PBEsol on HSE06 geometries gives a S(N)-V(Ga) pair in hexagonal GaN (charge -1, spin 1/2, about C1 symmetry, nucleus: Ga with 3 N at 1.92 to 1.94 Å and 1 S at 2.27 Å, 5.27 Å from the atom with the most spin) a nuclear quadrupole coupling constant (NQCC) of gallium-69 of 21.5 MHz and a net spin within the atom's Voronoi cell of 0.005 electrons.